First-principles data

Crystal; Case; Functional; Remark; Result
reaction MoH2* + H* → MoH* + H2* on the Mo(111) surface; -; r2SCAN+rVV10//rev-vdW-DF2; this method puts whole depositions too far uphill; reaction energy with each species adsorbed separately 1.19 eV
amorphous Si3N4 with 4.3 NH2 and 4.3 NH per nm²; "reaction [C2H3O2]* + MoO2(acac)2 → acac* + [C2H3O2]MoO2(acac) (MoO2(acac)2 = bis(acetylacetonato)dioxomolybdenum) at a full inhibitor layer of acetic acid (bound by AcOH + NH2* → C2H3O2* + NH3; 4.3 per nm²), 1.16 nm² cell"; optB88-vdW//r2SCAN+rVV10; "not checked against measurements; its edge-sharing tetrahedra may be unusually reactive; one patch of a glass that a learned potential made; the slab has a lower form"; "reaction energy from the separated reactants to the adsorbed products 0.92 eV; reaction energy to the fully separated products, referenced to the separated reactants 0.69 eV"
reaction Ru(CH3C(O)CHC(CH2)O)(acac)2* → Ru(acac)2* + CH3C(O)CHC(CH2)O* on Ru(0001) precovered with 15.7 Si per nm²; 1.59 nm² cell, acac: acetylacetonate; r2SCAN+rVV10//rev-vdW-DF2; "this method puts whole depositions too far uphill; the search may have missed a lower arrangement of the layer"; reaction energy with each species adsorbed separately -2.46 eV
a-TiO2 slab with 4.1 surface OH per nm²; "reaction O-[C3H9Si]* + MoCl5 → O-MoCl4* + [C3H9Si]Cl at a full inhibitor layer of (dimethylamino)trimethylsilane (bound by SiMe3(NMe2) + H* → SiC3H9* + C2H7N; 3.4 per nm²), cell footprint 1.46 nm²"; optB88-vdW//r2SCAN+rVV10; "not checked against measurements; a surface atom is drawn up, over an unknown barrier; one patch of a glass that a learned potential made; other bonds change too"; "reaction energy from the separated reactants to the adsorbed products -0.43 eV; reaction energy to the fully separated products, referenced to the separated reactants -0.38 eV"
surface step SiH2Cl2(ads) → SiH2Cl(ads) + Cl(ads) on CsCl-structured RuSi(110) with mixed Ru/Si termination; -; optB88-vdW//rev-vdW-DF2; not checked against measurements; reaction energy with each species adsorbed separately 0.24 eV
a-Al2O3 slab with 7.2 surface OH per nm²; reaction O-H* + Ru(EtCp)(NC4H4) → O-Ru(EtCp)* + pyrrole (Ru(EtCp)(NC4H4) = (ethylcyclopentadienyl)(pyrrolyl)ruthenium), cell footprint 1.11 nm²; r2SCAN+rVV10; "not checked against measurements; one patch of a glass that a learned potential made; the slab has a lower form"; "reaction energy from the separated reactants to the adsorbed products -0.42 eV; reaction energy to the fully separated products, referenced to the separated reactants -0.26 eV; E_des of the gaseous product 0.16 eV"
the reaction CCCHCHCC* → CHCHCC* + C2* on Si/Ti-terminated C54-TiSi2(131) (axes a < b < c); -; RPBE//rev-vdW-DF2; not checked against measurements; reaction energy with each species adsorbed separately 0.11 eV
otherwise clean Si0.75Ge0.25(001)-(2×1) strained to the Si lattice constant (−1.0%); reaction Cl* + H* → HCl(g) (recombinative desorption) at neighbouring atoms of two dimers in one row (Ge-Cl and Ge-H), cell cross-section 2.36 nm² parallel to the surface; rev-vdW-DF2//r2SCAN+rVV10; "not checked against measurements; one random arrangement of the alloy"; "net reaction energy to the desorbed, separated products 1.45 eV; reaction energy ΔE before by-product desorption, products adsorbed 1.04 eV; desorption energy of the gas-phase product 0.42 eV"
unpassivated Si(100) surface, p(2×2) reconstruction with buckled dimers; "etch step (*Si)2(*SiCl)SiCl → (*Si)2SiCl2 + *Si (Cl moving from its neighbour; once the site has reacted with 1 Cl2), simulation cell with a 1.18 nm² cross-section parallel to the surface"; r2SCAN+rVV10; "not checked against measurements; the product is barely a minimum"; reaction energy 1.83 eV
borosilicate glass with an atomic ratio B:Si = 4:15 (modeled as Si30B8O72); reaction Si-O + HF → Si-F + H-O of one molecule with one Si-O bond, one representative site, d(Si–O) = 1.61 Å, ∠Si–O–Si = 148°, attacked Si bound to 4 O, leaving O to 2 Si; r2SCAN+rVV10; "this method missed its lab check on reaction energies; the glass is a bond-switching model"; energy change on reaction, starting from the free gas and the gas-free glass (negative when favoured) 0.17 eV
decomposition of surface-bound BCl3 to surface-bound BCl2 and chlorine adatom on Rh(111); -; optB88-vdW//rev-vdW-DF2; not checked against measurements; reaction energy with each species adsorbed separately -0.69 eV
*CH3C(CH2)NC → *CH3C(CH)NC + *H on the Ni/Si-terminated NiSi(111) facet; -; RPBE//rev-vdW-DF2; "not checked against measurements; the surface itself rearranges"; reaction energy with each species adsorbed separately 0.13 eV